- LaYCu2O2Se2 (P4mm): r2SCAN bulk modulus 86 GPa
- Mg5RhPd5Bi (Pmmm): r2SCAN shear modulus 35 GPa, Young's modulus 94 GPa
- Ag7Hg2 (P-3m1): r2SCAN net moment 0.00 μB per atom
- Zr10MnSb5 (I422): r2SCAN bulk modulus 115 GPa
- Mg6Sb2Te3 (I-4m2): r²SCAN+rVV10 density 3.71 g/cm³, energy above competing phases 12 meV/atom, cohesive energy 2.95 eV/atom
- Li3VO4 (I-42m): PBEsol density 2.68 g/cm³, energy above competing phases 15 meV/atom
- KCu3O4 (001) (P4/mmm): r2SCAN surface energy 0.28 J/m²
- SrLa2Co2ThO8 (103) (P4/nbm): r2SCAN surface energy 0.93 J/m²
- Cu5Sb4Te5 (100) (Imm2), slab: large: r2SCAN adsorption energy of F by r2SCAN 0.32 eV
- Ni2Cu7Be8Pb (P4/nmm): r2SCAN shear modulus 47 GPa, Young's modulus 121 GPa
- Ti2Tc2O11 (R-3m): r²SCAN+rVV10 bulk modulus 44 GPa
- MnMoN2 (104) (Pbcm): r2SCAN surface energy 2.28 J/m²
- Ni2CuZn2Si (P4/mmm): PBEsol shear modulus 46 GPa, Young's modulus 127 GPa
- Hf2TaO2N3 (Cmcm), pair: Hf Ta: a learned potential, in random cells that it relaxed and DFT didn't ordering energy by a learned potential, in cells that it relaxed and DFT didn't 1 meV per atom
- BaRuO4 (I41/amd): r2SCAN calculated least direct gap 1.25 eV
- Pd5Ge2 (20-1) (C2/c): r2SCAN work function 4.81 eV